Crystal, Case, Theory, net unpaired spin on all magnesium atoms combined [electrons], net unpaired spin on all oxygen atoms combined [electrons], net unpaired spin on all rhodium atoms combined [electrons]
B1 magnesia, "rhodium substituting for magnesium, charge 0, spin 1/2, about D4h symmetry", DD-PBE0 on HSE06 geometries, 0.00, 0.20, 0.79